Simulation summary

We ran r2SCAN meta-GGA on SrSn2F6 (C2/c) and found that its calculated dE_g^dir/d ln V is 0.07 eV and its bulk modulus of elasticity is 23.2 GPa.
We ran r2SCAN meta-GGA on MgAgSb (F-43m) and found that its calculated dE_g^dir/d ln V is -3.01 eV and its bulk modulus of elasticity is 54.5 GPa.
When C3H3CuN2 (P21/c) is calculated with r2SCAN+rVV10, the calculated dE_g^dir/d ln V is 1.82 eV and the bulk modulus of elasticity is 12.3 GPa.
We ran r2SCAN+rVV10 on C8H8Ag2N4O5S (P-1) and found that its calculated dE_g^dir/d ln V is 0.10 eV and its bulk modulus of elasticity is 29.3 GPa.
We ran r2SCAN+rVV10 on SnPTe3 (Pc) and found that its calculated dE_g^dir/d ln V is 1.80 eV and its bulk modulus of elasticity is 20.5 GPa.
We ran r2SCAN+U on Co5Mn3O16 (Cm) and found that its calculated dE_g^dir/d ln V is 1.82 eV, its log-log slope of magnetic moment versus volume is 0.93 and its bulk modulus of elasticity is 154 GPa.
We ran r2SCAN meta-GGA on Sm8CoGa3 (P63mc) (remark: 4f levels left out; 4f moments left out) and found that its calculated dE_g^dir/d ln V is 0.62 eV, its log-log slope of magnetic moment versus volume is 4.82 and its bulk modulus of elasticity is 49.4 GPa.
We ran r2SCAN+U on ZnNiF5 (C2/c) and found that its calculated dE_g^dir/d ln V is -0.86 eV, its log-log slope of magnetic moment versus volume is 0.60 and its bulk modulus of elasticity is 78.9 GPa.